Al5Mo3Ru3 (Cm, #8), biaxially strained by +1.2% in the (001) plane by DFT-LDA => electronic DOS in a window of about ±0.4 eV centered on the Fermi energy 0.734 states/eV per atom, strain-induced change in total energy 3.093 meV atom⁻¹, avg. in-plane stress (+ = tension) 2.681 GPa